DFT results

| Formula | Symmetry | Case | Functional | Computed E_gap [eV] | observed |
|---|---|---|---|---|---|
| hexagonal gadolinium oxide | - | -1.5% uniaxial deformation along [1-100] | HSE06+D3(BJ) | 5.49 | unstrained Gd2O3 (bixbyite, Ia-3): band gap = 5.3 eV |
| Hg4Te3Se | P-43m | - | DFT-r2SCAN | 0.00 | - |
| YInSc5N7 | Cm | -1% isotropic strain within the (001) plane | DFT-PBEsol | 0.35 | - |
| V3PdCu3Mg | P4mm | -1.2% isotropic strain within the (001) plane | DFT (LDA) | 0.00 | - |